Simulation summary

PET-OMat-S (machine-learned potential) predicts that ordered In$_{0.75}$Al$_{0.25}$Bi (space group P$\bar{4}$m2) has an E$_{f}$ of 0.1 eV per atom. DFT-HSE06 predicts that B$_{4}$P$_{2}$NSb (space group P$\bar{4}$m2) has an E$_{f}$ of 0.1 eV per atom. DFT-HSE06 predicts that NiAg$_{2}$Zn$_{3}$ (space group P4/mmm) has an E$_{f}$ of -0.1 eV per atom. DFT-PBEsol predicts that CePdP (space group P6$_{3}$/mmc) has an E$_{f}$ of -1.2 eV per atom. SevenNet-l3i5 (machine-learned potential) predicts that MgAl2SnO6 (space group R3) has an E$_{f}$ of -2.5 eV per atom. DFT-PBEsol predicts that Cd2AlNO2 (space group Cmc21) has an E$_{f}$ of -1.2 eV per atom. DFT-HSE06 predicts that Ge$_{3}$Te$_{4}$ (space group R$\bar{3}$m) (remark: doubtful: it includes the strain energy of another functional's geometry) has an E$_{f}$ of 0.0 eV per atom. SevenNet-l3i5 (machine-learned potential) predicts that GaGeIO$_{6}$ (space group P312) has an E$_{f}$ of -0.9 eV per atom. DFT (LDA) gives MgCd$_{2}$ZnO$_{4}$ (space group Imma) (remark: doubtful: it includes the strain energy of another functional's geometry) an E$_{f}$ of -1.6 eV per atom. DFT-PBEsol predicts that As$_{2}$SO$_{6}$ (space group C2/c) has an E$_{f}$ of -1.2 eV per atom. Experiment gives As2SO6 (phase not stated) a formation enthalpy of -1194.3 kJ/mol (298.15 K). DFT-r2SCAN predicts that ordered V$_{2}$Si$_{0.25}$Ge$_{0.75}$ (space group P422) has an E$_{f}$ of -0.3 eV per atom. MACE-MPA-0 (machine-learned potential) predicts that ordered Rb0.5K1.5NaP (space group P3m1, #156) has an E$_{f}$ of -0.3 eV per atom. HSE06+D3(BJ) predicts that Y$_{2}$In$_{2}$SeS$_{5}$ (space group Cm) has an E$_{f}$ of -1.6 eV per atom. DFT-PBEsol predicts that W$_{2}$IrRh (space group P4/mmm) has an E$_{f}$ of -0.2 eV per atom. AM05 predicts that InGa$_{2}$Sb$_{3}$ (space group C222$_{1}$) (remark: doubtful: it includes the strain energy of another functional's geometry) has an E$_{f}$ of -0.1 eV per atom. MACE-MPA-0 (machine-learned potential) predicts that BaGa$_{4}$ (space group I4/mmm) has an E$_{f}$ of -0.5 eV per atom. vdW-DF2 predicts that Na2ThBr3Cl3 (space group P31m) has an E$_{f}$ of -2.2 eV per atom. DFT-r2SCAN predicts that AgSbO2 (space group Pnma) has an E$_{f}$ of -0.9 eV per atom. DFT (LDA) predicts that In$_{2}$GeBi$_{2}$ (space group C2/m) (remark: doubtful: it includes the strain energy of another functional's geometry) has an E$_{f}$ of 0.1 eV per atom. DFT-r2SCAN gives SrGeP$_{2}$ (space group I$\bar{4}$2d) an E$_{f}$ of -0.7 eV per atom. DFT-HSE06 predicts that B$_{3}$GaP$_{4}$ (space group P3m1) (remark: doubtful: it includes the strain energy of another functional's geometry) has an E$_{f}$ of -0.3 eV per atom. optPBE-vdW gives Ca$_{4}$Ir$_{2}$PdPtZn$_{2}$ (space group Cm) an E$_{f}$ of -0.7 eV per atom. DFT-r2SCAN gives InFeBr$_{6}$ (space group P$\bar{1}$) an E$_{f}$ of -0.9 eV per atom. DFT-HSE06 predicts that ordered GaP$_{0.75}$Sb$_{0.25}$ (space group I$\bar{4}$2m) has an E$_{f}$ of -0.4 eV per atom.